Formula & Space group & Functional & Drude plasma energy (mean over directions) [eV] & Drude plasma energy (in the basal plane) [eV] & Drude plasma energy (along c) [eV] & Resistivity times mean free path, ρλ (mean over directions) [10⁻¹⁶ Ω m²] & Resistivity times mean free path, ρλ (in the basal plane) [10⁻¹⁶ Ω m²] & Resistivity times mean free path, ρλ (along c) [10⁻¹⁶ Ω m²] \\
\hline
CuLaSi & P6$_{3}$/mmc & DFT (PBEsol) & 2.481 & 2.861 & 1.446 & 33.70 & 26.90 & 68.21 \\